intermetallic Zr2NbAg [P4/mmm] by PBEsol -> lowest zone-center optical phonon frequency (negative if imaginary) 118.1 cm⁻¹, ab-plane electron-phonon resistivity at 300 K 39.75 micro-ohm cm, phonon-limited resistivity along the c axis at 300 K 38.39 micro-ohm cm, electron-phonon coupling constant λ 0.828, electronic mean free path ℓ at 300 K 2.812 nm
intermetallic ZrTiPd [P4/mmm] by HSE06 (remark: without LO-TO splitting) -> maximum zone-center phonon frequency (no LO-TO splitting) 294 cm⁻¹